Computed values

Crystal  Space group  Method  Remark  Result
Ca2TiWO6  P21/c  r2SCAN+U  -  Curie–Weiss temperature -55 K
La₂Co  C2/m  r2SCAN+rVV10  elastically unstable  elastic tensor component C11 41.3 GPa; elastic tensor component C12 24.5 GPa; elastic tensor component C13 16.9 GPa; elastic tensor component C22 90.6 GPa; elastic tensor component C23 21.4 GPa; elastic tensor component C33 70.2 GPa
La₂Mg₃Co₂  C2/m  r²SCAN  -  minimum Co–Co interatomic distance 2.22 angstrom; shortest Mg–Co distance 2.88 angstrom; shortest La–Co distance 2.99 angstrom
ScCu₂Al₂  I4/mmm  r²SCAN  -  interband contribution to ε2 at 0.5 eV 59; interband contribution to ε2 at 0.75 eV 45; interband contribution to ε2 at 1 eV 27; interband contribution to ε2 at 1.25 eV 15; interband contribution to ε2 at 1.5 eV 9.8; interband contribution to ε2 at 2 eV 7.6
Pa2AgAl3  P63/mmc  r²SCAN  -  minimum Pa–Pa interatomic distance 2.70 angstrom; shortest Ag–Al distance 2.73 angstrom
Ni₂(OH)₃Cl  R3̄m  r2SCAN+U  -  H quadrupolar coupling constant CQ (absolute value) 0.301 MHz; max. NQR freq. (H) 0.227 MHz; EFG tensor eigenvalue Vzz for Cl 1.59 ×10²¹ V/m²; Cl quadrupolar asymmetry parameter ηQ 0.00; Cl quadrupolar coupling constant CQ (absolute value) 3.15 MHz; max. NQR freq. (Cl) 1.57 MHz
Ba2AlS4  P-1  r2SCAN+rVV10  -  electron effective mass m* 0.91 mₑ
LaYSn₆  P4/mmm  r²SCAN  -  Bader partial charge averaged over La sites 1.35 e; Bader partial charge averaged over Y sites 1.57 e; Bader partial charge averaged over Sn sites -0.49 e
BaCaPt₂As₂  P3̄m1  r²SCAN  -  reflectivity (450 nm) 35 %; reflectivity (550 nm) 42 %; reflectivity (633 nm) 58 %; reflectivity (650 nm) 59 %
Th₂PaN₃  C2/m  r²SCAN  -  average volume per atom 16.5 Å3/atom
EuMg₂H₆  P4/mmm  r²SCAN  -  average Bader volume of Eu 18.5 Å3; average Bader volume of Mg 6.1 Å3; average Bader volume of H 12.9 Å3
AgIn  Pmmn  r²SCAN  metallic, and in good metals electrons carry most of the heat  bulk-to-shear modulus ratio 6.69; longitudinal speed of sound 3.00 km s⁻¹; vt 1.06 km s⁻¹; Debye sound velocity vD 1.20 km s⁻¹; ΘD 131 K; minimum lattice thermal conductivity κ_min 0.38 W m-1 K-1